According to PET-MAD-S 1.6 (machine-learned potential), TiSnS3Se (space group P3m1) (remark: doubtful: it includes the strain energy of another functional's geometry) has an E<sub>form</sub> of -0.94 eV/atom.